Calculations on the phosphorus-hydrogen pair (P<sub>C</sub>–H<sub>i</sub>) in 4H-carborundum (4H polytype, charge +1, spin 1/2, on the hexagonal site of C, about Cs symmetry, nucleus: C with 4 Si at 1.86 to 1.90 Å, 4.8 Å from the atom with the most spin) with HSE06 (remark: this charge is never the stable one) yield a smallest-magnitude principal component of the carbon-13 HFC tensor of 10.9 MHz, a ¹³C hyperfine principal value A<sub>2</sub> (intermediate in magnitude) of 11.0 MHz, a largest-magnitude principal value of the ¹³C hyperfine tensor of 19.0 MHz and a core polarisation term of the ¹³C isotropic HFCC of -2.48 MHz. Calculations on the vacancy-hydrogen pair (Va<sub>C</sub>–H<sub>i</sub>) in cubic diamond (carbon) (charge 0, spin 3/2, about C3v symmetry, nucleus: C with 4 C at 1.49 to 1.55 Å, 1.49 Å from the atom with the most spin, mean of 3 alike) with HSE06 (remark: a state with opposed spins is lower; not HSE06's ground state) yield a smallest-magnitude principal component of the carbon-13 HFC tensor of -5.40 MHz, a ¹³C hyperfine principal value A<sub>2</sub> (intermediate in magnitude) of -8.12 MHz, a largest-magnitude principal value of the ¹³C hyperfine tensor of -8.67 MHz and a core polarisation term of the ¹³C isotropic HFCC of 0.40 MHz.